Simulation summary

Compound, Space group, Case, Method, Remark, Number of unpaired electrons outside 4f shells in charge state +4, Number of unpaired electrons outside 4f shells in charge state +3, Number of unpaired electrons outside 4f shells in charge state +2, Number of unpaired electrons outside 4f shells in charge state +1, Number of unpaired electrons outside 4f shells in charge state 0, Number of unpaired electrons outside 4f shells in charge state -1
Dy2O3, Ia-3, "Re on Dy's site, on the 8a site with 6 O neighbours at a mean 2.28 Å", r2SCAN, the spin is unsure, 0.0, 1, 2, 3, 2, 1